DFT results

Compound  Case  Theory  Remark  Result
Al-doped polar orthorhombic HfO2 (Pca2₁) with Al on 12.5% of cation sites and charge-compensating vacancies on 3.12% of O sites  (001) film at -2% biaxial strain, one quasi-random Hf28Al4O62 cell  DFT-PBEsol  not checked against measurements; a more distorted form of the stress-free polar phase is lower  unit-cell parameter a 5.139 angstrom; unit-cell edge b 4.877 angstrom; unit-cell edge c 5.082 angstrom
anatase TiO2 with 2 Nd for Ti and 1 O vacancy in 12 formula units  lowest arrangement found, stress-free, space group P1, the ideal anatase cell's axes a ≤ b  r2SCAN+rVV10  not checked against measurements; the anatase cell is partly reconstructed  cell parameter a 3.534 angstrom; cell parameter along the b axis 3.648 angstrom; cell parameter along the c axis 11.217 angstrom; cell volume divided by the number of formula units 35.86 Å3; max. cell-angle deviation from 90° 4.9 degrees